Simulation summary

- cubic diamond (C), H_i defect, q = -1, n_def = 1 × 10²⁰ cm⁻³, no scattering by free carriers: r2SCAN + T-matrix and Boltzmann transport (remark: this method missed its lab check on dopants that give free carriers) ⟨τ_ph-def⁻¹⟩ at 4 THz (IFC perturbation only) 0.15 ns⁻¹, ⟨τ_ph-def⁻¹⟩ at 6 THz (IFC perturbation only) 0.81 ns⁻¹, ⟨τ_ph-def⁻¹⟩ at 8 THz (IFC perturbation only) 2.9 ns⁻¹, ⟨τ_ph-def⁻¹⟩ at 12 THz (IFC perturbation only) 23 ns⁻¹, ⟨τ_ph-def⁻¹⟩ at 16 THz (IFC perturbation only) 80 ns⁻¹, ⟨τ_ph-def⁻¹⟩ at 24 THz (IFC perturbation only) 55 ns⁻¹
- an O vacancy holding one H in amorphous In-Ga-Zn oxide (In:Ga:Zn = 1:2:1), mean over sites: HISS (remark: a learned potential made the glass; not checked against measurements; leaves out levels buried in the valence band, so may be too shallow; some of its traps are shallow in r2SCAN, and may ionise in a larger cell) E_KS − E_CBM for the filled defect level, q = -1 -1.69 eV
- TiSi2 (Fddd), Si_i defect, in an interstitial hole, non-split, lowest formation energy among the sites found, lattice parameters in the order c > b > a: PBEsol + dilute-defect thermodynamics with r2SCAN vibrations (remark: not checked against measurements) log10 of the equilibrium defect concentration per lattice site at 400 °C in the stoichiometric crystal -17.8, log10 c_eq (per lattice site) at 400 °C, Si-rich by 0.2 at.% -12.6, log10 c_eq (per lattice site) at 400 °C, Ti-rich by 0.2 at.% -22.7
- gas-phase dissociation PH2(SiMe3) → PH(SiMe3) + H: r2SCAN-D4//ωB97X-D3(BJ) (remark: not checked against measurements) ΔE_diss(0 K) 3.35 eV
- an isolated pair of neutral Ru and Os atoms, lowest electronic state found, relative to the separate atoms: scalar-relativistic Hartree-Fock (remark: not checked against measurements) pair potential V(r) at r = 0.9 Å 395.4 eV, pair potential V(r) at r = 1 Å 236.3 eV
- gas-phase reaction [GaMe2I]2 → 2 GaMe2I: a collision-limit estimate on ωB97M-V//PBE0-D3(BJ) (remark: not checked against measurements) log₁₀ of the upper-bound high-pressure-limit rate coefficient in s⁻¹ at 200 °C 8.7, log₁₀ of the upper-bound high-pressure-limit rate coefficient in s⁻¹ at 300 °C 10.4, log₁₀ of the upper-bound high-pressure-limit rate coefficient in s⁻¹ at 400 °C 11.6
- gaseous SnF2(OH)2, name: difluorodihydroxotin: PBE0-D3(BJ)//ωB97X-D3(BJ) (remark: not checked against measurements) IE_v 12.29 eV, adiabatic ionization energy 11.40 eV, electron affinity at the fixed neutral geometry 0.82 eV, adiabatic electron affinity (AEA) 1.75 eV, anion vertical detachment energy 3.42 eV
- amorphous In-Ga-Zn-O (In:Ga:Zn = 10:1:1), O atom (bonded to 4 In; 3.86 Å from the defect) at an O vacancy holding one H (charge +1; as H on metal; the missing O was bonded to 3 In and 1 Zn; nearest metals In at 2.1 Å, In at 2.2 Å, Zn at 2.4 Å, In at 2.8 Å and In at 3.4 Å): HSE06 on r2SCAN geometries (remark: such values missed their lab check; a learned potential made the glass) C_Q(¹⁷O) 1.84 MHz
- gaseous HfMeCl, name: chloro(methyl)hafnium: ωB97M-V without VV10//ωB97X-D3(BJ) (remark: not checked against measurements) average static electronic dipole polarizability 14.2 Å^3
- α-Al2O3, (V_Al + C_Al) complex, charge +2, spin 2, about C1 symmetry, nucleus: O with 4 Al at 1.87 to 1.99 Å, 6.24 Å from the atom with the most spin: PBEsol on HSE06 geometries (remark: the ground state is unsure) ¹⁷O isotropic hyperfine coupling constant -4.29 MHz, uniaxial hyperfine constant b of the oxygen-17 nucleus (A∥ = a + 2b) -6.10 MHz, ¹⁷O quadrupole coupling constant 3.04 MHz, net spin within the atom's Voronoi cell 0.150 electrons
- amorphous SrTiO3, reaction Sr-O + H2O → Sr-OH + H-O of one molecule with one Sr-O bond, at one 2.65 Å bond picked as typical, with the attacked Sr bonded to 7 O, and the leaving O to 1 Ti and 3 Sr at angles of 101°, 116° and 125° to the bond: PBE0-D3(BJ) on r2SCAN+rVV10 geometries (remark: the same calculation in r2SCAN+rVV10 missed its lab check on reaction energies; a learned potential made the glass; other bonds change too; the search is unsure in glasses with a metal) net reaction energy E_rxn (reference: molecule in vacuum and empty glass matrix, negative values favorable) -0.43 eV
- the aqueous cleavage of the Hf-O bond of Hf(OH)3-OAl(OH)2(H2O) (a cluster model of doped or mixed HfO2) by H2O2 (keeping its O-O bond), 3 further explicit waters, etchant at 1 mol/L, a path on which the metal first binds the new group: LC-ωPBE-D3(BJ)/SMD//B3LYP-D4 (remark: this method missed its lab check; includes the metal's uptake of water; the metal may hold too few waters; forms with a further bridge, which can be much lower, were left out) ΔG of the reactant complex vs. separated reactants (25 °C) -80.3 kJ mol⁻¹, ΔG‡(TS1) vs. separated reactants (Hf–O formation, 25 °C) -30.7 kJ mol⁻¹, relative Gibbs energy of intermediate 1 (bond intact, new group other than H2O on the metal center, 25 °C, separated reactants = 0) -63.9 kJ mol⁻¹, ΔG of TS2 vs. separated reactants (H transfer, 25 °C) -55.2 kJ mol⁻¹, free energy of intermediate 2, with the bond unbroken and a new non-aqua ligand on the metal centre, relative to the isolated reactants at 25 °C -82.2 kJ mol⁻¹, G(TS3) − G(separated reactants) at 25 °C for forming the Hf–O bond with 3 H transfers -55.7 kJ mol⁻¹